First-principles data

We ran ωB97M-V/SMD//B3LYP-D4 with no outer waters on SnCl3(H2O)3⁺ (aq) (distorted octahedron, spin multiplicity 1) and found that its WBO(Sn–Cl) is 0.74 and its Wiberg bond index (WBI) of the Sn–water bond is 0.33.
We ran harmonic transition-state theory on r2SCAN+rVV10//rev-vdW-DF2 on the reaction CH3C(CH3)CHC(CH3)CH3* → Hdmpd* + H* on Ru(10-11) (Hdmpd: 2,4-dimethyl-1,3-pentadiene) (remark: the same calculation in rev-vdW-DF2 missed its lab check on barriers) and found that its log10 of the rate constant of the forward reaction in s⁻¹ at 200 °C is 11.6, its log10 of the rate constant of the forward reaction in s⁻¹ at 300 °C is 12.0, its log10 of the rate constant of the forward reaction in s⁻¹ at 400 °C is 12.2 and its log10 of the reverse rate constant in s⁻¹ at 300 °C, per site at unit coverages is 4.2.
When Sn on Mo's site in free-standing monolayer 2H-MoTe2 is calculated with HSE06 (remark: the spin is unsure; may be a broken-symmetry spin state; such sites, shapes and spins missed their lab check), the N_↑ − N_↓ (q = 0) is 0.0 Bohr magnetons.
When a B atom (in BF2; bonded to 2 F, and to O of the surface) of reacted BF3 (split into BF2 (on O) and F (on Si)) on dried amorphous SiO2, with strained, exposed Si and 1.4 free OH per nm² (coverage 0.69 per nm²) is calculated with r2SCAN ΔSCF on r2SCAN+rVV10 geometries (remark: its lab check passed, but had no case like this; one small patch, and a learned potential made the glass; the surface is metastable, as it has a lower form; other products may be lower), the BE(B 1s) relative to E_vac of the surface prior to adsorption (single-line experimental calibration) is 200.96 eV.
When the reaction BH3(g) → BH2* + H* (dissociative adsorption) at the two atoms of one dimer (bare Si and bare Si) on clean Si(001)-(2×1) with one Ge atom in the nearest equivalent top-layer site not bonded to the reaction site (periodic surface cell, 2.36 nm²) is calculated with rev-vdW-DF2//r2SCAN+rVV10 (remark: not checked against measurements), the pre-reaction adsorption energy, negative when bound is -1.95 eV and the energy of reaction, from isolated reactants to product is -1.90 eV.
We ran binary-encounter-Bethe (BEB) theory on Hartree-Fock orbitals with an ωB97M-V threshold on gaseous Fe(CO)4(SMe2) (name: tetracarbonyl(dimethyl sulfide)iron) (remark: not checked against measurements; its ionization threshold is unsure; Hartree-Fock's electronic state may differ from DFT's) and found that its total electron-impact ionization cross section at the peak is 21.4 Å² and its position of the maximum in the electron ionisation cross-section is 94 eV.
When Cl atom transfer from adsorbed Al(CH3)ClF to the Al-terminated RuAl(100) surface, leaving Al(CH3)F* is calculated with harmonic transition-state theory on r2SCAN+rVV10//rev-vdW-DF2 (remark: the same calculation in rev-vdW-DF2 missed its lab check on barriers), the log10 of the rate constant of the forward reaction in s⁻¹ at 200 °C is 5.2, the log10 of the rate constant of the forward reaction in s⁻¹ at 300 °C is 6.6, the log10 of the rate constant of the forward reaction in s⁻¹ at 400 °C is 7.6, the log10 of the reverse rate constant in s⁻¹ at 300 °C, per site at unit coverages is 11.8 and the log10 of the reactive sticking probability at 300 °C is 0.0.
When a surface O atom (bonded to 3 Hf, and to Hf of the adsorbate; 1.3 Å below the adsorbate-free surface's top heavy atom) beside the adsorbed product of the step O-H* + Hf(NEtMe)4 → O-Hf(NEtMe)3* + HNEtMe on surface-hydroxylated m-HfO2(-111) (2.3 OH_t and 2.3 OH_br per nm²) (θ = 0.76 nm⁻²) is calculated with r2SCAN ΔSCF on r2SCAN+rVV10 geometries (remark: its lab check passed, but had no case like this; the product may have lower forms), the BE(O 1s) relative to E_vac of the surface prior to adsorption (single-line experimental calibration) is 535.12 eV, the XPS chemical shift of O 1s from the substrate component is -0.09 eV, the initial-state O 1s chemical shift referenced to the substrate signal is -0.07 eV and the final-state contribution to the O 1s core-level shift relative to the substrate peak is -0.02 eV.
We ran r²SCAN on Y substituting for Al at the (01-12) twin boundary in corundum Al2O3 (substituting on the most open Al site, charge 0, one solute atom per 0.98 nm²) (remark: not checked against measurements) and found that its energy change on moving the solute from a substitutional site in bulk Al2O3 to the segregation site is -1.25 eV.
When B-doped Si3Ge (P-4m2, 2.08% of Si sites substituted, 7.5×10²⁰ cm⁻³) (ordered alloy, periodic array of neutral dopants, site beside 4 Si, at the undoped r2SCAN lattice, site symmetry -42m, no spin-orbit coupling) is calculated with HSE06 on r2SCAN geometries (remark: not checked against measurements; another form is close in energy, and other methods may prefer it), the Fermi-surface band velocity as a fraction of the undoped band's, corrected for folding by the dopant superlattice is 1.01, the band-unfolding weight on the Fermi surface is 99 %, the B band character at EF is 1.9 % and the site-projected band weight at the Fermi surface (replaced atom, before doping) is 1.3 %.
When Mo48Si12C40 with an amorphous structure (melt-quench model, fixed atomic positions) is calculated with LDA + Kubo-Greenwood on PBEsol geometries (remark: the same calculation in r2SCAN missed its lab check on glasses; some light atoms bonded to each other; a learned potential made the glass), the zero-temperature resistivity is 182 μΩ cm.
When Mo(NH3)F* → Mo(NH2)F* + H* on the Mo/N-terminated β-Mo2N(001) surface is calculated with rev-vdW-DF2 (remark: this method missed its lab check), the activation energy from the adsorbed reactant is 0.59 eV.
We ran harmonic transition-state theory on rev-vdW-DF2 on the reaction Ni(iPr-dad)2* → Ni(CH3CH(CH3)NCHCNCH(CH3)CH3)(iPr-dad)* + H* on Si-terminated NiSi2(111) (iPr-dad: 1,4-diisopropyl-1,4-diazabutadiene) (remark: this method missed its lab check on barriers) and found that its log10 of the rate constant of the forward reaction in s⁻¹ at 200 °C is 1.0, its log10 of the rate constant of the forward reaction in s⁻¹ at 300 °C is 3.1, its log10 of the rate constant of the forward reaction in s⁻¹ at 400 °C is 4.5, its log10 of the reverse rate constant in s⁻¹ at 300 °C, per site at unit coverages is -15.5 and its log10 of the reactive sticking probability at 300 °C is -5.0.
We ran ωB97M-V/SMD//B3LYP-D4 on H3PO4-mediated Si–N bond cleavage in the Si(NH2)(OH)2-NH2 cluster model of SiN_x in water (3 added explicit waters, c(etchant) = 1 mol/L, along the associative path) (remark: this method missed its lab check) and found that its ΔG(separated reactants → reactant complex) at 25 °C is -15.8 kJ/mol, its G_rel of the 1st TS (forming Si–O bond, 25 °C, zero at separated reactants) is 4.5 kJ/mol, its ΔG(INT1, adduct) at 25 °C relative to separated reactants is -31.8 kJ/mol, its relative Gibbs energy of TS2 (2 H transfers, 25 °C, separated reactants = 0) is -10.4 kJ/mol, its relative Gibbs energy of the adduct INT2 (25 °C, separated reactants as zero) is -65.6 kJ/mol and its free energy at 25 °C of the third activated complex (cleavage of the Si-N bond) with the separated reactants taken as zero is -31.1 kJ/mol.
We ran PBE0-D3(BJ)//ωB97X-D3(BJ) on the Cl⁻ + Zr(OH)3⁺ ion-pair channel of gas-phase ZrCl(OH)3 under electron impact (remark: not checked against measurements) and found that its 0 K thermochemical threshold energy is 7.90 eV.
We ran HSE06 on wurtzite GaN with Zn on 12.5% of the cation sites and Ti on 12.5% of the cation sites (stress-free, one quasi-random Ga36Zn6Ti6N48 cell) (remark: not checked against measurements) and found that its static dielectric constant perpendicular to c at fixed strain is 10.61 and its clamped static relative permittivity along the c axis is 12.54.
When an O atom (bonded to 1 In and 3 Zn; to 2 In and 2 Zn without the defect; 2.42 Å from the defect) at an O vacancy (charge 0; the missing O was bonded to 1 In and 3 Zn; nearest metals In at 1.7 Å, Zn at 1.8 Å, Zn at 1.9 Å, Zn at 2.3 Å and Zn at 3.4 Å) in amorphous In-Zn-O with In:Zn = 1:3 is calculated with LAK on r2SCAN geometries (remark: such values missed their lab check; a learned potential made the glass), the NQCC C_Q for ¹⁷O is -1.07 MHz.
When the band of the O-H stretch of weakly hydrogen-bonded OH bonded to Al (6 modes per cell) on (OH + H)/AlN(10-10) at full coverage (one OH atop each surface Al, one H atop each surface N) (supercell cross-section 0.9 nm²) is calculated with PBEsol, the intensity-weighted ⟨ν̃_harm⟩ is 3615 cm-1.
When the etch step (*N)2(*NH)Si(OH) + HF(g) → (*N)2(*NH)SiF + H2O(g) (HF replacing OH, with a neighbouring group of the surface as the proton's relay) on β-Si3N4(0001) with 6.0 OH and 6.0 NH per nm² (1.50 nm² cell) is calculated with r2SCAN+rVV10 (remark: not checked against measurements; the surface is metastable, as it has a lower form), the initial-state adsorption energy Ead (negative for binding) is -0.59 eV, the net energy change from isolated reactants to isolated products is -0.32 eV, the adsorbed product complex energy with respect to the isolated reactants is -0.88 eV and the desorption energy of the gas-phase product is 0.56 eV.
We ran CCSD(T)//ωB97X-D3(BJ) on gaseous CrO2Br2 (name: dibromodioxochromium) (remark: not checked against measurements; spin-contaminated) and found that its vertical IP is 11.27 eV.
When one Nb atom on free-standing monolayer 1T-PtSe2 with one Se vacancy in the upper face is calculated with r2SCAN+rVV10 (remark: not checked against measurements; from below, a trap on the path costs more to leave; assumes that the spin changes freely), the through-layer migration barrier for an atom landing on the upper face, relative to its landing site is 3.23 eV and the out-of-plane diffusion barrier across the sheet from the bottom side, from the landing site is 0.11 eV.
When the gas-phase reaction Hf(iBu)(OMe)3 → HfH(OMe)3 + Me2C=CH2 is calculated with transition-state theory on PBE0-D3(BJ) (remark: not checked against measurements), the lg(k∞/s⁻¹) at T = 200 °C is -1.7, the lg(k∞/s⁻¹) at T = 300 °C is 0.9 and the lg(k∞/s⁻¹) at T = 400 °C is 2.8.
When Ir(CH2CHCH2)(CH2CCH2) on the Si-terminated IrSi(011) surface (axes b < a < c) is calculated with RPBE//rev-vdW-DF2 (remark: the same calculation in rev-vdW-DF2 missed its lab check), the ΔEf (vs. Ir(s), CH4(g), H2(g)) is 6.78 eV.
When a freestanding 1.21-nm-thick (110)-oriented thin film of Rh (Fm-3m, cubic) (9 atomic layers thick, top surface covered by an ordered chlorine overlayer at 9.8 atoms nm⁻², T = 300 K, current ∥ [1-10]) is calculated with RPBE on rescaled r2SCAN geometries (remark: not checked against measurements; functionals differ widely on its moments; the adsorbed atoms are so close that they probably repel and overlap), the width-normalised Sharvin conductance GSh/W is 25.0 G₀/nm, the area-specific ballistic conductance G_bal/A is 1.58 ×10¹⁵ S/m², the ballistic G/A as a fraction of the bulk value is 0.699, the CRTA conductivity divided by the bulk value at identical τ is 0.517 and the ballistic conductance normalised by that of the bare film for the same transport direction is 0.942.
When an In atom (bonded to 5 O; 3.58 Å from the defect) at interstitial H (charge +1; as a hydroxyl; nearest metals In at 2.5 Å, In at 2.5 Å, In at 3.0 Å, In at 3.0 Å and In at 3.0 Å) in amorphous multicomponent oxide with In, Ga and Zn cations in a mole ratio of 5:1:3 is calculated with HSE06 on r2SCAN geometries (remark: such values missed their lab check, which had only other elements; a learned potential made the glass), the QCC C_Q for In-115 is 252 MHz.
We ran PBEsol on Sn-doped monoclinic Hf0.5Zr0.5O2 (P21/c) with 6.25% of cation sites substituted (εxx = εyy = 0% referred to the polar phase's (001) plane, this phase's own lowest-energy orientation, one SQS realization, Hf15Zr15Sn2O64) (remark: not checked against measurements) and found that its shortest pseudocubic lattice parameter is 5.033 angstrom, its middle pseudocubic lattice parameter is 5.248 angstrom and its longest pseudocubic axis is 5.270 angstrom.
When Zn(C2H5)F* → ZnF* + C2H5* on W(110) is calculated with optB88-vdW//rev-vdW-DF2 (remark: the same calculation in rev-vdW-DF2 missed its lab check; an adsorbate has partly split; no saddle, as the path falls straight to the products; further bonds break past the saddle), the maximum energy along the proposed reaction path, relative to the adsorbed reactant is 0.02 eV.
We ran r2SCAN+rVV10 on the reaction O-[C4H12NSi]* + Ru(EtCp)2 → O-Ru(EtCp)* + [C4H12NSi]EtCp* (Ru(EtCp)2 = bis(ethylcyclopentadienyl)ruthenium) at a full inhibitor layer of bis(dimethylamino)dimethylsilane (bound by SiMe2(NMe2)2 + H* → SiC4H12N* + C2H7N; 2.0 per nm²), less one molecule per cell, on non-crystalline TiO2 with 4.1 surface OH groups per square nanometer (simulation cell cross-section 1.46 nm²) (remark: an unconfirmed saddle; one patch of a glass that a learned potential made) and found that its reacting Si-C distance at the transition state is 2.24 angstrom, its reacting Ru-O distance at the transition state is 2.61 angstrom, its reacting Si-O distance at the transition state is 1.75 angstrom, its shortest of the 5 reacting Ru–C distances at the transition state is 2.14 angstrom and its reacting Ru-C distance at the transition state, longest of 5 is 2.50 angstrom.
When an O atom (of a hydroxyl; neighbours Ga at 1.95 Å (which has 4 O), In at 2.40 Å (6 O), In at 2.58 Å (6 O); H at 0.989 Å; 0.99 Å from the defect) at interstitial H (charge -1; as a hydroxyl; nearest metals Ga at 2.4 Å, In at 2.8 Å, In at 3.0 Å, In at 3.1 Å and In at 3.1 Å) in amorphous multicomponent oxide with In, Ga and Zn cations in a mole ratio of 10:1:1 is calculated with HSE06 ΔSCF on r2SCAN geometries (remark: a learned potential made the glass; metals trap two of the electrons, and in HSE06 such forms are almost never as stable as charge +1; includes a lasting rearrangement of the glass; without the cell's charged background, about 0.2 eV higher per unit of positive charge), the XPS chemical shift ΔEb of the O 1s level relative to its mean in the defect-free film is 1.34 eV.
When the reaction Zr* + pyridine(g) → Zr(py)* (py = pyridine) at a top Zr atom (originally bonded to 6 F) on β-ZrF4(-111) surface (1.80 nm^2 surface supercell) is calculated with r2SCAN+rVV10 (remark: not checked against measurements; a state may be metastable), the ΔE of ligand uptake is -1.30 eV.
When a substitutional Hf impurity at the Ga site in zinc-blende GaSb (F-43m, cubic) is calculated with r2SCAN+rVV10, the Q_Bader(Hf), q = +1 is 1.59 e, the Q_Bader(Hf), q = 0 is 1.47 e and the Q_Bader(Hf), q = -1 is 1.36 e.
We ran ωB97M-V/SMD//B3LYP-D4 with no outer waters on aqueous [NbO(O2)2(OH)]²⁻ (roughly pentagonal pyramidal, singlet, ligand bound by 4 O; ligand, in any protonation state: peroxide) and found that its HOMO energy is -8.680 eV, its lowest unoccupied molecular orbital (LUMO) energy (state may be diffuse) is 1.044 eV, its implicit-solvent free energy of solvation is -897.0 kJ/mol and its dipole moment (origin at the center of mass) is 2.89 D.